DFT results

gaseous Zn(NCO)2⁺ (doublet, cation of: bis(isocyanato)zinc) was studied in ωB97X-D3(BJ), where its shortest center-to-ligand Zn-N distance equals 1.751 Å, its longest Zn–N distance from the central atom to a ligand equals 1.871 Å and its ∠N–Zn–N equals 176 °.